C$_{16}$H$_{12}$N$_3$O$_4$Re (P$\bar{1}$) was studied in r2SCAN+rVV10, where its field gradient Vzz (Re) equals -10.9 ×10²¹ V/m², its field gradient's asymmetry (Re) equals 0.59, its quadrupole coupling size (Re) equals 513 MHz and its highest NQR line (Re) equals 145 MHz.
Within DFT (r2SCAN), HgTlLiF$_6$ (P$\bar{3}$1c) is found to have a field gradient Vzz (F) of 9.97 ×10²¹ V/m² and a field gradient's asymmetry (F) of 0.73.
2Ha-tantalum diselenide was studied in r2SCAN+rVV10, where its field gradient Vzz (Ta) equals -18.3 ×10²¹ V/m², its field gradient's asymmetry (Ta) equals 0.05, its quadrupole coupling size (Ta) equals 1403 MHz, its highest NQR line (Ta) equals 301 MHz, its field gradient Vzz (Se) equals -6.28 ×10²¹ V/m² and its field gradient's asymmetry (Se) equals 0.03.
Within r2SCAN+rVV10, Mg4Te3S (Pmn21) is found to have a field gradient Vzz (S) of 0.43 ×10²¹ V/m², a field gradient's asymmetry (S) of 0.74, a quadrupole coupling size (S) of 0.718 MHz and a highest NQR line (S) of 0.390 MHz.
ZnSb2O4 (P42/mbc) was studied in DFT (r2SCAN), where its field gradient Vzz (Zn) equals 5.11 ×10²¹ V/m², its field gradient's asymmetry (Zn) equals 0.03, its quadrupole coupling size (Zn) equals 15.1 MHz, its highest NQR line (Zn) equals 4.52 MHz, its field gradient Vzz (Sb) equals -38.1 ×10²¹ V/m² and its field gradient's asymmetry (Sb) equals 0.10.
Within r2SCAN+U, VDy$_2$O$_5$ (P2$_1$/c) is found to have a field gradient Vzz (V) of -4.48 ×10²¹ V/m², a field gradient's asymmetry (V) of 0.53, a quadrupole coupling size (V) of 5.63 MHz and a highest NQR line (V) of 1.17 MHz.
Within r2SCAN+U, CuBF$_5$ (C2/c) is found to have a field gradient Vzz (Cu) of 23.2 ×10²¹ V/m², a field gradient's asymmetry (Cu) of 0.38, a quadrupole coupling size (Cu) of 123 MHz, a highest NQR line (Cu) of 63.1 MHz, a field gradient Vzz (B) of 0.195 ×10²¹ V/m² and a field gradient's asymmetry (B) of 0.75.
Within r2SCAN+rVV10, Ba2LaAg5Se6 (C2/m) is found to have a field gradient Vzz (Ba) of -2.76 ×10²¹ V/m², a field gradient's asymmetry (Ba) of 0.87, a quadrupole coupling size (Ba) of 15.7 MHz, a highest NQR line (Ba) of 8.81 MHz, a field gradient Vzz (La) of 3.33 ×10²¹ V/m² and a field gradient's asymmetry (La) of 0.83.